{"formula": "PdPtAuIn", "sg": "F-43m", "xc": "r2SCAN", "electrons per atom (filled shells, In 5s)": 1.2, "band centre from the Fermi level (filled shells, In 5s) [eV]": -6.53, "electrons per atom (filled shells, In 5p)": 2.1, "band centre from the Fermi level (filled shells, In 5p) [eV]": -4.10}
{"formula": "ZrVAl", "sg": "Imma", "xc": "r2SCAN", "log moment slope with log volume": 1.84, "hydrostatic bulk modulus [GPa]": 111}
{"formula": "KTl2CrF6", "sg": "Fm-3m", "xc": "r²SCAN+U", "sizes of spin moments (with spin-orbit coupling, Cr) [μB]": 2.40, "net spin moment (with spin-orbit coupling) [μB per formula unit]": 3.00}
{"formula": "ordered In2Se0.5S2.5", "sg": "Pmmn", "xc": "r²SCAN+rVV10", "hole mass (along b) [m_e]": 0.41, "hole mass (along c) [m_e]": 2.5, "hole mass (along a) [m_e]": 5.2}